Calculated properties

Task: estimate the MS0 result for the (100) surface of LaIr2GeP (P4/nmm) (8.3 Å film).
Answer: mean density of states in a window of roughly ±0.2 eV centred on E$_{F}$ 0.550 states/eV per atom

Task: estimate the r2SCAN meta-GGA result for a (11$\bar{2}$0) slab of TaMo$_{2}$C (roughly 8 angstroms thick, using the ordered phase's crystallographic axes, outermost molybdenum atoms replaced by chromium) (remark: doubtful: this method may have relaxed the cell to another structure than the given one).
Answer: workfunction 3.76 eV

Task: estimate the r2SCAN+SOC result for a neutral missing molybdenum atom (site 2 of 5) in WMo$_{14}$Al (P4/mmm) (32-atom simulation cell, with respect to the elemental phases).
Answer: E$_{form}$ 3.55 eV

Task: estimate the DFT (PBEsol) result for a (100) film of MgRuGa (about 10 Å thick (on the ordered crystal's own axes)).
Answer: mean density of states in a window of roughly ±0.2 eV centred on E$_{F}$ 0.585 states/eV per atom

Q: What does DFT (PBEsol) give for Mg$_{3}$HfZr$_{2}$N$_{6}$ (C2/m)?
A: The average volume per atom is 11.2 Å^3/atom.

Task: estimate the DFT (PBEsol) result for a (11$\bar{2}$0) slab of WTi$_{2}$VC$_{4}$ (R3m) (t$_{film}$ = 4.5 Å).
Answer: E$_{surf}$ 3.60 J m-2

Q: What does TASK give for MnIr$_{4}$ (I4/m) (remark: not the ground state)?
A: The mean density of states in a window of roughly ±0.4 eV centred on E$_{F}$ is 0.732 states/eV per atom, the spin polarisation near the Fermi level is 23.68 % and the highest spin magnetic moment among all atomic sites is 3.914 μB.

Q: What does PET-OMAD-S (machine-learned potential) give for SrMg$_{4}$Ga$_{2}$ (Cmmm)?
A: The average volume per atom is 23.4 Å^3/atom.

Task: estimate the DFT (PBEsol) result for Li$_{2}$HgSnS$_{3}$Te (Cm).
Answer: mass density 4.745 g/cm³, nearest-neighbor distance averaged over all atoms 2.463 Å, lattice parameter along the a axis 8.346 Å, lattice parameter b 8.111 Å, length of lattice vector c 7.075 Å and conventional unit-cell parameter β 125.5 degrees

Task: estimate the r2SCAN meta-GGA result for RaRhF$_{6}$ (R$\bar{3}$m).
Answer: average volume per atom 15.3 Å^3/atom

Task: estimate the HSEsol result for I substituting for Se (next to 1 Nb and 2 Se) in a sheet of NbSe5 (1 in 30) (remark: doubtful).
Answer: workfunction 4.80 eV

Q: What does MS-B86bl give for W$_{4}$CoCuAl$_{10}$ (Pmmm)?
A: The mean density of states in a window of roughly ±0.4 eV centred on E$_{F}$ is 0.274 states/eV per atom, the spin polarisation near the Fermi level is -33.79 % and the highest spin magnetic moment among all atomic sites is 1.719 μB.

Task: estimate the r2SCAN meta-GGA result for a (110) slab of LiMoOsAl (F$\bar{4}$3m) (t$_{film}$ = 8.5 Å).
Answer: nearest-neighbor distance averaged over all atoms 2.544 Å, vertical distance between the film's topmost and bottommost nuclei 8.414 Å and minimum interatomic distance 2.469 Å

Q: What does HSE06 hybrid DFT give for ordered AgCd$_{0.5}$Zn$_{1.5}$GaS$_{4}$ (P1)?
A: The lattice parameter along the a axis is 6.443 Å, the lattice parameter b is 6.721 Å and the length of lattice vector c is 7.957 Å.

Task: estimate the mBEEF result for the (100) surface of SrCo2Ga2 (I4/mmm) (8.3 Å film) (remark: doubtful: it includes the strain energy of another functional's geometry).
Answer: E$_{surf}$ 1.00 J m-2

Q: What does HSE06 hybrid DFT give for YZrGe (I4/mmm) (remark: doubtful: it includes the strain energy of another functional's geometry)?
A: The formation energy is -0.79 eV atom⁻¹.

Task: estimate the BLYP result for a neutral missing silver atom (12-fold site) in ScAg$_{8}$Zn$_{4}$ (C2/m) (26-atom simulation cell, with respect to the elemental phases) (remark: doubtful: it includes the strain energy of another functional's geometry).
Answer: E$_{form}$ -0.38 eV

Q: What does rVV10 give for a tin-on-tantalum substitution in 1T-TaS$_{2}$ (P$\bar{3}$m1) (substitution level 1/18)?
A: The substitutional energy is 2.41 eV.

Q: What does DFT (PBEsol) give for neutral tin on the gallium site in Nb$_{5}$GaSn$_{2}$ (C2/c) (simulation box of 32 atoms)?
A: The mean density of states in a window of roughly ±0.4 eV centred on E$_{F}$ is 0.621 states/eV per atom.

Task: estimate the DFT-LDA result for a (100) slab of MgZr$_{2}$As$_{2}$ (P4/mbm) (t$_{film}$ = 14.6 Å).
Answer: mean density of states in a window of roughly ±0.2 eV centred on E$_{F}$ 0.791 states/eV per atom

Q: What does r2SCAN meta-GGA give for neutral interstitial titanium in Ti$_{8}$N$_{3}$O (C2/m) (36-atom simulation cell, with respect to the elemental phases) (remark: doubtful)?
A: The E$_{form}$ is 5.12 eV.

Task: estimate the DFT (PBEsol) result for a (110) slab of TiAuAl (F$\bar{4}$3m) (t$_{film}$ = 8.5 Å).
Answer: E$_{surf}$ 1.96 J m-2

Q: What does MS0 give for a sulfur-on-bromine substitution in FrMnBr$_{3}$ (P6$_{3}$/mmc) (substitution level 1/18) (remark: not the ground state)?
A: The total spin magnetic moment of the cell is 29 μB and the highest spin magnetic moment among all atomic sites is 4.530 μB.

Task: estimate the r2SCAN+D3(BJ)-ATM result for a gallium-on-indium substitution in Ca$_{2}$OsInO$_{6}$ (P2$_{1}$/c) (substitution level 1/4) (remark: not the ground state).
Answer: substitutional energy -0.35 eV